Simulation summary

* SiH2F2 on Mo(111): rev-vdW-DF2 (remark: some starts fell apart, so it may be short-lived) shortest bond from adsorbate F to surface Mo 2.44 Å, shortest bond from adsorbate Si to surface Mo 2.50 Å, shortest bond from adsorbate H to surface Mo 1.86 Å, longest F-Si bond length within the adsorbate 1.69 Å, Si-H bond length within the adsorbate 1.75 Å